Calculated properties

When Cu2AgAsS4 in C2, #5 is calculated with r²SCAN, the ΔH_mix relative to Cu3AsS4 (I-42m) and Ag3AsS4 (I-42m) is 24.02 meV per atom. We ran GGA-PBEsol on Bi substituting for Ge in CaB2GeO6 in R-3 (1 in 4) and found that its net spin magnetic moment per cell is 1 μB and its largest on-site spin moment is 0.155 μB.